Compound  System  Theory  Remark  Result
gas-phase reaction SeCl(OiPr) → SeCl + OiPr  -  ωB97M-V//PBE0-D3(BJ)  not checked against measurements  bond dissociation enthalpy, ΔH_298 232.1 kJ mol⁻¹; free energy change ΔG for the reaction at 298 K, 1 bar 184 kJ mol⁻¹; free energy change ΔG for the reaction at 500 K, 1 bar 149 kJ mol⁻¹; free energy change ΔG for the reaction at 700 K, 1 bar 115 kJ mol⁻¹
gas-phase reaction NiCl → Ni + Cl  -  r2SCAN-D4//PBE0-D3(BJ)  a ground state's spin is unsure  bond dissociation enthalpy, ΔH_298 371.8 kJ mol⁻¹
gas-phase reaction Co(EtCp)2 → Co(EtCp) + EtCp  -  ωB97M(2)//PBE0-D3(BJ)  not checked against measurements; far from the other functionals; a ground state's spin is unsure  bond dissociation enthalpy, ΔH_298 467.6 kJ mol⁻¹
gas-phase reaction Ga(OSiMe3)3 → Ga(OSiMe3)2 + OSiMe3  -  PBE0-D3(BJ)  not checked against measurements  bond dissociation enthalpy, ΔH_298 431.3 kJ mol⁻¹; entropy change of the reaction at 298 K and 1 bar 213 J/(mol K)
gas-phase reaction SnMe3(acac) → SnMe2(acac) + Me  acac: acetylacetonato  CCSD(T)//PBE0-D3(BJ)  -  bond dissociation enthalpy, ΔH_298 281.4 kJ mol⁻¹
gas-phase reaction NiCl2(OMe2) → NiCl2 + Me2O  -  ωB97M(2)//PBE0-D3(BJ)  this method missed its lab check  bond dissociation enthalpy, ΔH_298 85.6 kJ mol⁻¹
gas-phase reaction Sc(iPr)3 → Sc(iPr)2 + iPr  -  PBE0-D3(BJ)  not checked against measurements  bond dissociation enthalpy, ΔH_298 253.1 kJ mol⁻¹; entropy change of the reaction at 298 K and 1 bar 195 J/(mol K)
the gas-phase reaction ZrI(OMe)3 → ZrI(OMe)2 + OMe  -  ωB97M(2)//PBE0-D3(BJ)  not checked against measurements  bond dissociation enthalpy, ΔH_298 475.8 kJ mol⁻¹
gas-phase reaction YCp2(iPr) → YCp2 + iPr  -  PBE0-D3(BJ)  not checked against measurements  bond dissociation enthalpy, ΔH_298 242.1 kJ mol⁻¹; entropy change of the reaction at 298 K and 1 bar 193 J/(mol K)
gas-phase reaction Ni(CO)2 → Ni(CO) + CO  -  CCSD(T)//PBE0-D3(BJ)  a large T1 diagnostic  bond dissociation enthalpy, ΔH_298 176.2 kJ mol⁻¹
gas-phase reaction WO(NEt2)4 → WO(NEt2)3 + NEt2  -  PBE0-D3(BJ)  not checked against measurements  bond dissociation enthalpy, ΔH_298 225.6 kJ mol⁻¹; entropy change of the reaction at 298 K and 1 bar 266 J/(mol K)
gas-phase reaction Si(OMe)3(SH) → Si(OMe)3 + SH  -  PBE0-D3(BJ)  not checked against measurements  bond dissociation enthalpy, ΔH_298 397.2 kJ mol⁻¹; entropy change of the reaction at 298 K and 1 bar 155 J/(mol K)
gas-phase reaction SeMeI → SeMe + I  -  ωB97M-V//PBE0-D3(BJ)  spin-orbit coupling is treated only roughly  bond dissociation enthalpy, ΔH_298 158.3 kJ mol⁻¹; free energy change ΔG for the reaction at 298 K, 1 bar 125 kJ mol⁻¹; free energy change ΔG for the reaction at 500 K, 1 bar 101 kJ mol⁻¹; free energy change ΔG for the reaction at 700 K, 1 bar 78 kJ mol⁻¹
gas-phase reaction SiMe2(OH)2 → SiMe(OH)2 + Me  -  CCSD(T)//PBE0-D3(BJ)  -  bond dissociation enthalpy, ΔH_298 396.9 kJ mol⁻¹
the gas-phase reaction Cu(nacnac)(PMe3) → Cu(nacnac) + PMe3  nacnac: N,N'-dimethyl-2,4-pentanediiminato  CCSD(T)//PBE0-D3(BJ)  -  bond dissociation enthalpy, ΔH_298 136.4 kJ mol⁻¹
gas-phase reaction SnCl3(NMe2) → SnCl3 + NMe2  -  PBE0-D3(BJ)  not checked against measurements  bond dissociation enthalpy, ΔH_298 228.3 kJ mol⁻¹; entropy change of the reaction at 298 K and 1 bar 185 J/(mol K)
the gas-phase reaction Cu(nacnac)(NH3) → Cu(nacnac) + NH3  nacnac: N,N'-dimethyl-2,4-pentanediiminato  CCSD(T)//PBE0-D3(BJ)  -  bond dissociation enthalpy, ΔH_298 66.8 kJ mol⁻¹
gas-phase reaction ZnH(NEtMe) → ZnH + NEtMe  -  CCSD(T)//PBE0-D3(BJ)  not checked against measurements  bond dissociation enthalpy, ΔH_298 319.4 kJ mol⁻¹
the gas-phase reaction SnF2Cl2 → SnFCl2 + F  -  CCSD(T)//PBE0-D3(BJ)  -  bond dissociation enthalpy, ΔH_298 453.5 kJ mol⁻¹
gas-phase reaction In(allyl)Me2 → InMe2 + allyl  -  r2SCAN-D4//PBE0-D3(BJ)  not checked against measurements  bond dissociation enthalpy, ΔH_298 175.9 kJ mol⁻¹
gas-phase reaction MoCl4(OiPr) → MoCl3(OiPr) + Cl  -  PBE0-D3(BJ)  -  bond dissociation enthalpy, ΔH_298 237.3 kJ mol⁻¹; entropy change of the reaction at 298 K and 1 bar 142 J/(mol K)
gas-phase reaction MoCl3(OiPr)2 → MoCl3(OiPr) + OiPr  -  CCSD(T)//PBE0-D3(BJ)  not checked against measurements  bond dissociation enthalpy, ΔH_298 283.8 kJ mol⁻¹
the gas-phase reaction GeCl3(OPh) → GeCl3 + OPh  -  ωB97M(2)//PBE0-D3(BJ)  not checked against measurements  bond dissociation enthalpy, ΔH_298 293.4 kJ mol⁻¹
gas-phase reaction GeMe3Br → GeMe3 + Br  -  ωB97M-V//PBE0-D3(BJ)  -  bond dissociation enthalpy, ΔH_298 367.9 kJ mol⁻¹; free energy change ΔG for the reaction at 298 K, 1 bar 327 kJ mol⁻¹; free energy change ΔG for the reaction at 500 K, 1 bar 299 kJ mol⁻¹; free energy change ΔG for the reaction at 700 K, 1 bar 272 kJ mol⁻¹